formula  space group  case  theory  average volume per atom [A^3/atom]
Al3PAsSb  P3m1, #156  +1% uniaxial strain along [11-20]  DFT-PBE  25